First-principles data

With DFT (r2SCAN), we obtain for Ba6SnGe2 (space group Immm) a ΔHf of -0.61 eV per atom.

Calculations on InF2 (space group C2/c) with DFT (r2SCAN) yield an effective mass of electrons of 0.54 m_0.

With r²SCAN with spin–orbit coupling, we obtain for rhombohedral Tl2CsSbBr6 (space group R3) an electronic band gap at the r2SCAN+SOC level of 2.76 eV.

Calculations on tetragonal Ru5MnSc4 (space group P4/mmm) with DFT (r2SCAN) yield a C11 of 273 GPa, a C12 of 98.9 GPa, a C13 of 100 GPa, a C33 of 280 GPa, a C44 of 63.3 GPa and a C66 of 61.1 GPa.

Calculations on orthorhombic Zn9Co2Y3 (space group Immm) with DFT (r2SCAN) yield an average Bader charge of Y of 1.65 e, an average Bader charge of Co of -0.34 e and an average Bader charge of Zn of -0.47 e.

With r²SCAN+U, we obtain for orthorhombic W4YO12 (space group Fmmm) a computed SOC-corrected band gap of 0.00 eV.

Calculations on tetragonal Ru4MnHf5 (space group P4/mmm) with DFT (r2SCAN) yield a DOS at the Fermi level (SOC included) of 0.32 per eV per atom and an E_coh with spin-orbit coupling of 6.48 eV per atom.

With r²SCAN+rVV10, we obtain for rhombohedral UY3Cs4Te8 (space group R-3m) an electron effective mass mn* (density of states) of 0.67 m_0, a 300 K effective density of conduction-band states NC of 1.4e+19 per cm³, an energy of the next same-spin conduction band above the lowest conduction band of 0.00 eV, an opposite-spin CB edge relative to the overall CB minimum of 0.09 eV, a hole effective mass mp* of 8.2 m_0 and a hole DOS effective mass of 3.4 m_0.

With DFT (r2SCAN), we obtain for LiLa4PdO8 (space group Cmmm) a ΔHf of -2.98 eV per atom.

With r²SCAN+rVV10, we obtain for monoclinic URb2O2Cl4 (space group C2/m) a NN U–O separation of 1.78 angstrom, a NN U–Cl separation of 2.67 angstrom and a NN Rb–O separation of 3.05 angstrom.

Calculations on rhombohedral AlTl2CsF6 (space group R-3m) with DFT (r2SCAN) yield an E(VB) − E(VB−1) of 0.04 eV.

Calculations on monoclinic LiRb4F6 (space group Cc) with DFT (r2SCAN) yield an average Bader charge of Rb of 0.90 e, an average Bader charge of Li of 0.90 e and an average Bader charge of F of -0.75 e.

With hybrid DFT (HSE06), we obtain for MgCoPdO4 (space group Imma) a size of the largest magnetic moment inside any cobalt atomic sphere of 2.62 μ_B and a size of the largest magnetic moment inside any oxygen atomic sphere of 0.11 μ_B.

Calculations on tetragonal Cu8Sc (space group I4/mmm) with DFT (r2SCAN) yield a Sc 3d projected DOS at the Fermi level (states/eV per Sc atom) of 0.75 and a Cu 3d projected DOS at the Fermi level (states/eV per Cu atom) of 0.095.

Calculations on V5W2Cr (space group I4/mmm) with DFT (r2SCAN) yield a ΔHf of 0.00 eV per atom.

Calculations on orthorhombic Zn5Cr (space group Cmmm) with DFT (r2SCAN) yield a mean local plus induced spin moment per Cr atom of 3.35 μ_B.